PBEsol predicts that neutral C at an interstitial site in calcium palladium germanide Ca6Pd2Ge in #157 (27-atom simulation cell, with respect to the elemental phases) has a defect formation energy of 0.90 eV.

PBEsol predicts that a neutral Zn antisite on the Pt site in Sc-Pt-Zn-Ga compound Sc4PtZn2Ga in #166 (32-atom simulation cell, with respect to the elemental phases) has a defect formation energy of 1.78 eV.

r2SCAN predicts that a neutral Zr vacancy defect (site 1 of 3) in zirconium sulfide Zr2S3 in #148 (40-atom supercell, Zr-rich conditions) has a defect formation energy of 2.16 eV.

optB88-vdW gives a neutral S antisite on the Sn site in a sheet of niobium tin sulfide NbSn2S6 (27-atom simulation cell, with respect to the elemental phases) (remark: doubtful: it includes the strain energy of another functional's geometry) a defect formation energy of 1.68 eV.

MACE-MPA-0 (machine-learned potential) gives a neutral native O interstitial in ScSi2TaO8 in #82 (24-atom simulation cell, with respect to the elemental phases) a defect formation energy of 2.76 eV.

SOGGA11 gives a neutral Cu vacancy (site 1 of 5) in NiCu15 in P-6m2 (48-atom cell, Cu-rich) (remark: doubtful: it includes the strain energy of another functional's geometry) a defect formation energy of 0.42 eV.

r2SCAN predicts that a neutral Al vacancy defect (site 5 of 5) in Ti-Cu-Al compound Ti4CuAl5 in #156 (40-atom simulation cell, with respect to the elemental phases) has a defect formation energy of 2.68 eV.

HSE06 gives a neutral Pt vacancy defect (site 3 of 7) in Pt7PdGe2Si6 in #6 (32-atom simulation cell, with respect to the elemental phases) (remark: doubtful: it includes the strain energy of another functional's geometry) a defect formation energy of 1.76 eV.

r2SCAN gives a neutral Zn antisite on the Ge site in barium zinc germanide Ba4Zn3Ge in #25 (32-atom simulation cell, with respect to the elemental phases) a defect formation energy of 0.77 eV.

rMS-RPBEl gives a neutral Pd vacancy defect in platinum palladium silicide PtPdSi in #62 (24-atom simulation cell, with respect to the elemental phases) (remark: doubtful: it includes the strain energy of another functional's geometry) a defect formation energy of 1.59 eV.

PBEsol gives a neutral Pd vacancy (site 3 of 4) in Nb2VPd9 in P4/mmm (24-atom cell, from the pure elements) (remark: doubtful) a defect formation energy of 2.35 eV.

MS-PBEl predicts that a neutral native Y interstitial in yttrium lutetium scandium oxide Y2LuScO6 in #187 (30-atom simulation cell, with respect to the elemental phases) (remark: doubtful: it includes the strain energy of another functional's geometry) has a defect formation energy of 4.07 eV.

HSE06 gives a neutral B vacancy defect (site 2 of 2) in Al3B2As5 in #160 (70-atom simulation cell, with respect to the elemental phases) (remark: doubtful: it includes the strain energy of another functional's geometry) a defect formation energy of 1.56 eV.

r2SCAN gives a neutral Ca antisite on the La site in calcium lanthanum telluride CaLa6Te8 in #139 (30-atom simulation cell, with respect to the elemental phases) a defect formation energy of 0.02 eV.

r2SCAN predicts that a neutral In vacancy defect (5-fold site) in Sr-Mg-In compound SrMg2In6 in #71 (36-atom simulation cell, with respect to the elemental phases) (remark: doubtful: a label or description may not fit the structure that was computed) has a defect formation energy of 0.83 eV.

mBEEF gives a neutral Se vacancy defect (site 1 of 6) in TaPt3Se6Te2 in #156 (36-atom simulation cell, with respect to the elemental phases) (remark: doubtful: it includes the strain energy of another functional's geometry) a defect formation energy of 1.69 eV.

LDA predicts that a neutral Zn antisite on the Mg site in ordered Mg0.75Zn0.25O in #215 (32-atom simulation cell, with respect to the elemental phases) has a defect formation energy of 2.24 eV.

r2SCAN predicts that a neutral Al vacancy defect (next to 8 Cu) in Ru-Ni-Cu-Al compound RuNiCu8Al2 in #156 (36-atom simulation cell, with respect to the elemental phases) (remark: doubtful) has a defect formation energy of 1.48 eV.

SevenNet-l3i5 (machine-learned potential) predicts that a neutral F vacancy defect in strontium rhodium fluoride SrRhF6 in #166 (24-atom simulation cell, with respect to the elemental phases) has a defect formation energy of 2.48 eV.

PET-MAD-S 1.6 (machine-learned potential) predicts that a neutral Si vacancy defect in YSc2RhAl3Si2 in #38 (36-atom simulation cell, with respect to the elemental phases) has a defect formation energy of 2.30 eV.

PET-OMat-S (machine-learned potential) predicts that a neutral La antisite on the Rh site in lanthanum rhodium germanide La2Rh3Ge in #166 (24-atom simulation cell, with respect to the elemental phases) has a defect formation energy of 3.04 eV.

GAM predicts that a neutral native Ge interstitial in lanthanum nickel gallium germanide La2Ni3GaGe4 in #115 (30-atom simulation cell, with respect to the elemental phases) (remark: doubtful: it includes the strain energy of another functional's geometry) has a defect formation energy of 3.29 eV.

PBEsol gives a neutral F vacancy defect (4-fold site) in KGeF3 in #11 (30-atom simulation cell, with respect to the elemental phases) a defect formation energy of 4.96 eV.

PBEsol predicts that a neutral N vacancy defect (next to 2 Y and 4 Zr) in yttrium zirconium nitride YZr3N4 in #65 (32-atom simulation cell, with respect to the elemental phases) has a defect formation energy of 3.80 eV.

HSE06 gives a neutral Si vacancy (site 4 of 5) in MoSi5C6 in P3m1 (48-atom cell, from the pure elements) (remark: doubtful: it includes the strain energy of another functional's geometry) a defect formation energy of 7.47 eV.

LDA predicts that a neutral Ga antisite on the In site in indium gallium selenide InGaSe3 in #12 (30-atom simulation cell, with respect to the elemental phases) (remark: doubtful: it includes the strain energy of another functional's geometry) has a defect formation energy of 0.21 eV.

r2SCAN gives a neutral La antisite on the Ba site in Ba-La-Ag compound BaLa3Ag4 in #123 (32-atom simulation cell, with respect to the elemental phases) a defect formation energy of -0.31 eV.

PBEsol predicts that a neutral Mo vacancy defect in tantalum molybdenum silicide TaMo2Si6 in #21 (36-atom simulation cell, with respect to the elemental phases) has a defect formation energy of 3.30 eV.

PBEsol gives a neutral Ca vacancy defect in Ca-Mg-Y compound CaMg6Y2 in #162 (54-atom simulation cell, with respect to the elemental phases) a defect formation energy of 1.06 eV.

HSE06 predicts that a neutral Ge vacancy in La3CoGa3Ge2 in P31m (27-atom cell, from the pure elements) (remark: doubtful: it includes the strain energy of another functional's geometry) has a defect formation energy of 1.63 eV.

SevenNet-l3i5+D3(BJ) (machine-learned potential) gives a neutral Sn vacancy defect in magnesium tin oxide MgSn2O3 in #59 (24-atom simulation cell, with respect to the elemental phases) a defect formation energy of 1.99 eV.

r2SCAN gives a neutral Sn antisite on the S site (site 1 of 8) in zirconium titanium tin sulfide ZrTi2SnS8 in #156 (36-atom simulation cell, with respect to the elemental phases) (remark: doubtful: it includes the strain energy of another functional's geometry) a defect formation energy of 1.73 eV.